DFT results

Q: What does HSE06 give for Ta substituting for Ti (site 2 of 2) in Ti4SnC2P (P-6m2) (1 in 16)?
A: The N(E) within ~0.4 eV of EF is 0.248 states/eV per atom.

Q: What does BEEF-vdW give for monoclinic MnPtTe4 (P2/m)?
A: The N(E) within ~0.4 eV of EF is 0.537 states/eV per atom, the near-EF spin polarization is -30.73 % and the max. atomic spin moment ms is 2.648 μB.

Q: What does r²SCAN give for hexagonal Mo2Ga2C (P63/mmc)?
A: The N(E) within ~0.4 eV of EF is 0.404 states/eV per atom.

Task: estimate the HSE06 result for orthorhombic Ti2As (Pnma).
Answer: N(E) within ~0.4 eV of EF 0.559 states/eV per atom

Q: What does r2SCAN+SOC give for neutral V_{Ba} in tetragonal BaRhAl6 (P4/mmm) (32-atom cell)?
A: The N(E) within ~0.4 eV of EF is 0.402 states/eV per atom.

Task: estimate the r²SCAN result for Mg2FeO4 (Fddd).
Answer: N(E) within ~0.4 eV of EF 0.386 states/eV per atom, near-EF spin polarization 99.99 % and max. atomic spin moment ms 3.320 μB

Q: What does LDA give for trigonal TiVMo2N4 (P3m1)?
A: The N(E) within ~0.4 eV of EF is 0.524 states/eV per atom.

Task: estimate the PBEsol result for neutral Zr_{Pt} (next to 4 Mg and 4 Zr) in trigonal Mg2ZrPt3 (P-3m1) (36-atom cell).
Answer: N(E) within ~0.4 eV of EF 0.579 states/eV per atom